Calculated properties

Within r²SCAN, CaF2-type CoSi2 (under biaxial strain of +2% in the (111) plane, other dimensions fixed) is found to have a resistivity times mean free path, ρλ (in the basal plane) of 9.574 10⁻¹⁶ Ω m², a resistivity times mean free path, ρλ (along c) of 9.501 10⁻¹⁶ Ω m², an energy relative to the unstrained cell of 13.88 meV/atom and a mean in-plane stress, positive in tension of 8.469 GPa.
Within BLYP, w-BN (P63mc) (+2.4% uniaxial strain along [1-100], other dimensions held) is found to have an energy relative to the unstrained cell of 9.609 meV/atom and a uniaxial stress, positive in tension of 19.87 GPa.
Within GGA-PBEsol, Mg3O4Zn (P-43m) (at p = 16 GPa) is found to have a lowest optical phonon at the zone centre (negative if imaginary) of 167.9 cm⁻¹, a mean lattice thermal conductivity at 300 K of 33.65 W/(m K) and a mean lattice thermal conductivity at 300 K with a single isotope of each element of 35.96 W/(m K).
Within rigid-ion Morse (force field), rutile-type O2Zr (P42/mnm) (at p = 6 GPa) is found to have a lowest optical phonon at the zone centre (negative if imaginary) of 119.5 cm⁻¹.
AlGa2PSb2 (I-4m2) was studied in WC, where its calculated band gap equals 0.00 eV.
B2CaCo3 (P6/mmm) was studied in GGA-PBEsol, where its elastic constant C33 equals 356.9 GPa, its elastic constant C44 equals 136.5 GPa, its Drude plasma energy (mean over directions) equals 3.226 eV, its Drude plasma energy (in the basal plane) equals 2.884 eV, its Drude plasma energy (along c) equals 3.818 eV and its resistivity times mean free path, ρλ (mean over directions) equals 18.70 10⁻¹⁶ Ω m².
WCo (Pmma) (-0.75% biaxial strain in the (001) plane) was studied in HSE06 (remark: without LO-TO splitting), where its highest zone-center phonon equals 273 cm-1.
In the lab, unstrained B2Zr (P6/mmm) shows a resistivity of 9.2 μΩ cm (298 K). Within r²SCAN, AlB2-type B2Zr (P6/mmm) (+1.5% [0001]/[1-100] shear strain) is found to have a resistivity at 300 K of 5.2 μΩ cm.
LiNiSi2Y (I-4m2) was studied in r²SCAN, where its formation energy equals -0.68 eV/atom.
Within SG4, CaO3SSr3 (Pm-3m) is found to have a bulk modulus of 74 GPa.
ThTeF2 (Pmmn) (-0.8% uniaxial strain along [001]) was studied in PET-OMat-S (machine-learned potential), where its lowest optical phonon at the zone centre (negative if imaginary) equals 55.51 cm⁻¹.
Within r²SCAN, AlGePt (F-43m) is found to have a formation energy of -0.69 eV/atom.
YRh2NiB (P4/mmm) (+1% uniaxial strain along [100]) was studied in r2SCAN-L, where its density of states within about 0.2 eV of the Fermi level equals 0.069 states/eV per atom, its energy relative to the unstrained cell equals 1.169 meV/atom and its uniaxial stress, positive in tension equals 2.608 GPa.
Cu8Ru (I4/mmm) (at p = 6 GPa) was studied in HSE06, where its density of states within about 0.2 eV of the Fermi level equals 0.380 states/eV per atom.
Within SCAN, Li3ReO4 (I-42m) is found to have a calculated band gap of 1.13 eV.
LiTe2Y (P4/mmm) was studied in PET-OMat-S (machine-learned potential), where its bulk modulus equals 43 GPa.
Within HSE12, Hg2SSe (P-4m2) is found to have a calculated smallest direct gap of 0.307 eV.
Within r2SCAN+D4, BN4PSi (R3) (+3% biaxial strain parallel to (10-10)) (remark: without LO-TO splitting) is found to have a highest zone-center phonon of 1287 cm-1.
Within r²SCAN, As2Ba2O7 (Imma) is found to have a volume of 13.1 Å³/atom.
As4CdHg3Sb4 (R3m) was studied in GGA-PBEsol, where its density of states within about 0.4 eV of the Fermi level equals 0.360 states/eV per atom, its highest zone-centre vibration of the computed cell equals 178.8 cm⁻¹ and its energy of mixing from HgSbAs and CdSbAs in the R3m structure equals 3.487 meV/atom.
BCNa (P63/mmc) (+3% biaxial strain parallel to (0001)) was studied in LDA (remark: without LO-TO splitting), where its highest zone-center phonon equals 961 cm-1.
A15 AuV3 (Pm-3n) was studied in revTPSS, where its density of states within about 0.2 eV of the Fermi level equals 1.742 states/eV per atom.
Mg5O6Zn (P-4m2) (at p = 3 GPa) was studied in DD-r2SCANH, where its calculated smallest direct gap equals 6.017 eV.
As2OS2 (Cmc21) was studied in r²SCAN, where its calculated band gap equals 1.45 eV.